Task: estimate the r²SCAN+rVV10 result for vacancy-compensated Ca-doped Pca2₁ HfO2, Ca on 3.12% of cation sites and vacancies on 1.56% of O sites ((001) film, in-plane biaxial strain -1%, a single quasi-random Hf31CaO63 configuration, best (lowest) unconstrained path found for reversing P in 32 f.u.) (remark: not checked against measurements; the path passes a structure below both polar states).
Answer: switching barrier 33.3 meV per formula unit

Task: estimate the DD-PBE0 result for interstitial O in amorphous In-Ga-Zn oxide (In:Ga:Zn = 3:1:1) (at a site where it rests at charge 0 as a peroxide ion, with O bonded to Zn at 1.97 Å, Ga at 2.04 Å, and O bonded to In at 2.09 Å, In at 2.19 Å) (remark: a learned potential made the glass; not checked against measurements, and a related check on crystals missed; a single hole may be bound too weakly; one site in one model).
Answer: effective correlation energy U -1.51 eV

Q: What does ωB97M-V//r²SCAN+rVV10 give for SiH2(NHtBu)2 adsorbed on hydroxylated monoclinic HfO2(-111), with 2.3 terminal OH and 2.3 bridging OH per nm² (0.76 intact molecules per nm²) (remark: not checked against measurements)?
A: The adsorption energy (negative if bound) is -1.81 eV.

Task: estimate the optB88-vdW//rev-vdW-DF2 result for CHNH2* → NH2* + CH* on Al/Co-terminated CoAl(110) (remark: the same calculation in rev-vdW-DF2 missed its lab check).
Answer: activation barrier from the adsorbed reactant 0.46 eV